Calculated properties

Within r2SCAN+rVV10, amorphous Bi41La30W19Te10 oxide (remark: a learned potential made the glass) is found to have a minimum thermal conductivity κ_min at 300 K from the Cahill model of 0.49 W/(m·K), a high-temperature amorphous limit of thermal conductivity (Cahill–Pohl) of 0.51 W/(m·K), a compressional wave velocity of 2.92 km/s and a transverse sound speed cT of 1.57 km/s.
amorphous 70SiO2·20GeO2·10SrO was studied in r2SCAN+rVV10 (remark: a learned potential made the glass), where its density (d) equals 2.862 g/cc, its Young's modulus (Y) equals 65.379 GPa, its mean cation coordination number equals 4.341, its average bond length equals 1.813 Å and its per-atom formation energy equals -2.748 eV per atom.
amorphous Ni66Si27P7 was studied in r²SCAN (remark: a learned potential made the glass; some cells are partly ordered), where its mass per unit volume equals 7.25 g/cc.
amorphous B61C33H6 (at.%, ρ = 1.824 g/cm³) was studied in r2SCAN+rVV10 (remark: a learned potential made the glass), where its Young's modulus (Y) equals 191.145 GPa, its average coordination number equals 4.272, its average bond length equals 1.677 Å, its per-atom formation energy equals 0.337 eV per atom and its hydrostatic pressure P equals -4.153 GPa.
amorphous Ge11As40Te49 was studied in r2SCAN+rVV10 (remark: a learned potential made the glass; this method failed its lab check; its conductivities tend to be low), where its 100 K thermal conductivity by the Allen-Feldman (AF) method equals 0.123 W/(m·K), its 150 K thermal conductivity by the Allen-Feldman (AF) method equals 0.128 W/(m·K), its 200 K thermal conductivity by the Allen-Feldman (AF) method equals 0.130 W/(m·K), its 250 K thermal conductivity by the Allen-Feldman (AF) method equals 0.131 W/(m·K), its 400 K thermal conductivity by the Allen-Feldman (AF) method equals 0.132 W/(m·K) and its 500 K thermal conductivity by the Allen-Feldman (AF) method equals 0.133 W/(m·K).
Within r2SCAN+rVV10, amorphous Sb39Te21Se40 (remark: a learned potential made the glass) is found to have a mass per unit volume of 5.47 g/cc.
Within HSE06, amorphous 57.3Al2O3·38.7SiO2·4Y2O3 (remark: a learned potential made the glass) is found to have a calculated Eg (with band tails) of 5.435 eV.
amorphous Al0.5Ba0.24Si0.18La0.08O1.033N0.291 was studied in r2SCAN+rVV10 (remark: a learned potential made the glass; this method failed its lab check; its conductivities tend to be low), where its 600 K thermal conductivity by the Allen-Feldman (AF) method equals 0.822 W/(m·K).